Computed values

Within r2SCAN meta-GGA, the (100) face of tetragonal Hf4VN4 (I4/m) (13.8 Å film) is found to have a work function of 2.5 eV.

Within v2-sregTM, a slab cut parallel to the (001) plane of LaAu (about 9 Å thick) is found to have a work function of 2.9 eV.

The neutral point defect Se_{Sn} in a sheet of TaSn2Se6 (27-atom cell) was studied in GGA-PBEsol, where its work function equals 5.1 eV.

The (001) surface of RhCo (I41/amd) (12.9 Å film) was studied in HSE12s (remark: doubtful), where its work function equals 4.1 eV.

The (100) surface of Sr3Mg2Zn7 (C2/m) (14.0 Å film) was studied in SG4, where its work function equals 3.0 eV.

The (110) surface of MnCu2In (Fm-3m) (8.6 Å film) was studied in SCAN+rVV10, where its work function equals 4.5 eV.

The (100) face of tetragonal Pu2Pt2In (P4/mbm) (11.3 Å film) was studied in r2SCAN meta-GGA (remark: not the ground state), where its work function equals 3.1 eV.

Within HSE06 hybrid DFT, the (001) face of rock-salt plutonium monoantimonide (12.3 Å film) is found to have a work function of 4.2 eV.

Within r2SCAN meta-GGA, the (10-11) surface of BaMg2Ag2Ga2 (R-3m) (7.8 Å film) is found to have a work function of 3.8 eV.

Within r2SCAN+SOC, the (100) face of tetragonal YZrGe (P4/nmm) (12.4 Å film) is found to have a work function of 3.5 eV.

Within DFT-LDA, the (100) face of tetragonal Zr2Co2Sn (P4/mbm) (3.5 Å film) is found to have a work function of 3.7 eV.

Within GGA-PBEsol, the (110) face of cubic MnRuCoSi (F-43m) (6.1 Å film) is found to have a work function of 4.7 eV.

Within optB88-vdW, the (110) surface of CrMn2Ni (P4/mmm) (6.1 Å film) (remark: doubtful) is found to have a work function of 4.7 eV.

Within GGA-PBEsol, the (11-20) face of hexagonal Hf4C2AsTe (P-6m2) (8.6 Å film) is found to have a work function of 4.0 eV.

Within HSE06 hybrid DFT, the (100) face of tetragonal PtNi3Al4 (I4/mmm) (6.2 Å film) is found to have a work function of 4.9 eV.

Within r2SCAN meta-GGA, the (110) face of cubic LaAgInGa (F-43m) (7.5 Å film) (remark: doubtful) is found to have a work function of 3.7 eV.